r²SCAN+rVV10 run on MgPdF6(01-12)/AlN(11-20) interface finished: work of separation = 2.05 J/m², shortest distance across = 1.72 Å, interface dipole = 2.25 eV
r²SCAN+rVV10 run on GeSb2Te4(0001)/Ca2SnO4(010) interface finished: work of separation = 0.46 J/m², shortest distance across = 2.15 Å, interface dipole = 1.16 eV
r²SCAN+rVV10 run on SnO2(100)/Bi2MgO6(100) interface finished: work of separation = 2.96 J/m², shortest distance across = 2.03 Å, interface dipole = 0.36 eV
r²SCAN run on N in place of Si at the interface of SiO2 on Si(111), abrupt model, 0.65×10¹⁴ per cm² (remark: another sort of site lies lower; an idealized interface; this method failed its lab check) finished: segregation energy (from the interior of Si) = -1.07 eV